Computed values

Q: What does GGA-PBEsol give for Al2ScInO6 (Cm, #8) (remark: doubtful: the cell and its end members may not have kept one structure)?
A: The InSc3O6–InAl3O6 mixing energy (Cm endmembers as reference) is 6.926 meV/atom.